{"compound": "ferroelectric orthorhombic hafnium dioxide", "system": "Mn_i migration, path: the lowest for long-range travel along one line, charge +3", "method": "DFT (r2SCAN)", "remark": "depends on the cell's size; the supercell may bias an open shell's anisotropy; not checked against measurements", "migration barrier at a hydrostatic volume change of -1.5% [eV]": 2.571, "migration barrier at a hydrostatic volume change of +1.5% [eV]": 2.307, "migration barrier at -2% biaxial strain in the (001) plane [eV]": 2.578, "migration barrier at +2% biaxial strain in the (001) plane [eV]": 2.257, "migration barrier at -1% strain under uniaxial stress along [100] [eV]": 2.516, "migration barrier at +1% strain under uniaxial stress along [100] [eV]": 2.347}
{"compound": "gas-phase dissociation GeH2Ph → GeH2 + Ph", "method": "B2GP-PLYP-D3(BJ)//ωB97X-D3(BJ)", "remark": "not checked against measurements", "bond dissociation energy at 0 K [eV]": 2.75}
{"compound": "asymmetric 41.0° grain boundary (1 -11 7)/(3 -3 1) (Σ57) in CsCl-type RuAl", "method": "r2SCAN + Landauer transport", "remark": "this method missed its lab check on pure metals' clean boundaries; a form of nearly equal energy has another resistance", "specific resistance [fΩ m²]": 1.34, "mean electron reflection probability (incident from the (1 -11 7) grain) [%]": 64.3, "mean electron reflection probability (incident from the (3 -3 1) grain) [%]": 64.9, "Landauer conductance per area [×10¹⁵ S/m²]": 0.4820}
{"compound": "Al2O3 bulk", "space_group": "R-3c", "system": "etch reaction 1/2 Al2O3(s) + 3 CH3COOH(g) → Al(CH3COO)3(g) + 1.5 H2O(g)", "method": "HSE06-D3(BJ)//r2SCAN+rVV10", "remark": "only r2SCAN+rVV10 has a lab check's verdict", "overall reaction energy per atom removed [eV]": 0.71}